Simulation summary

Ti (space group P6$_3$/mmc), freestanding 1.86-nm-thick (0001)-oriented thin film, number of atomic layers N = 8
functional: RPBE on rescaled r²SCAN geometries
remark: functionals differ widely on its moments
maximum atomic magnetic moment: 0.71 Bohr magnetons
algebraically smallest magnetic moment on any atom (largest moment defined as positive): -0.14 Bohr magnetons
signed sum of atomic magnetic moments in the 8-atom cell: 1.20 Bohr magnetons

Ni (space group Fm-3m), free-standing 0.61 nm diameter [110] nanowire, 7 atoms per repeat
functional: RPBE on rescaled PBEsol geometries
maximum atomic magnetic moment: 0.79 Bohr magnetons
algebraically smallest magnetic moment on any atom (largest moment defined as positive): 0.78 Bohr magnetons
signed sum of atomic magnetic moments in the 7-atom cell: 5.49 Bohr magnetons

Co (space group P6$_3$/mmc), cleavage along a (0001) plane doped with Hf at Co sites, Γ_Hf = 4.78 nm⁻² (1 per 4 primitive 2D cells), cell charge q = 0, cleaved between atomic planes spaced by 1.98 Å
functional: GGA-PBEsol
largest magnetic moment on any atom after rigid separation by 0.25 Å: 1.68 Bohr magnetons
largest magnetic moment on any atom after rigid separation by 0.45 Å: 1.74 Bohr magnetons
largest magnetic moment on any atom after rigid separation by 0.56 Å: 1.76 Bohr magnetons
largest magnetic moment on any atom after rigid separation by 0.65 Å: 1.77 Bohr magnetons
largest magnetic moment on any atom after rigid separation by 0.9 Å: 1.79 Bohr magnetons
largest magnetic moment on any atom after rigid separation by 1.4 Å: 1.81 Bohr magnetons

Al3Ti (space group I4/mmm), free-standing 1.06 nm diameter [001] nanowire, D022 structure, 48 atoms per repeat, as Al36Ti12
functional: RPBE on rescaled r²SCAN geometries
remark: partly reconstructed from the ideal cut; functionals differ widely on its moments
maximum atomic magnetic moment: 0.63 Bohr magnetons
algebraically smallest magnetic moment on any atom (largest moment defined as positive): -0.07 Bohr magnetons
signed sum of atomic magnetic moments in the 48-atom cell: 2.69 Bohr magnetons

CoSi (space group P213), free-standing 0.62 nm thick (110) film, 12 atomic layers, both faces Si-terminated and cut 0.58 Å above the next Co/Si layer, with 3.7 N atoms/nm² adsorbed in an ordered layer on the top face
functional: RPBE on rescaled r²SCAN geometries
remark: functionals differ widely on its moments
maximum atomic magnetic moment: 0.60 Bohr magnetons
algebraically smallest magnetic moment on any atom (largest moment defined as positive): -0.01 Bohr magnetons
signed sum of atomic magnetic moments in the 17-atom cell: 1.95 Bohr magnetons